Computed values

LDA run on NbWTe4 (space group P-6m2, no. 187), V_{W}⁰, 24-atom cell, from the pure elements (remark: doubtful: it includes the strain energy of another functional's geometry) finished: E_form = 2.32 eV
r2SCAN run on Si4CGe3 (space group Cm, no. 8), Cu_{i}⁰, 32-atom cell, from the pure elements finished: E_form = 0.54 eV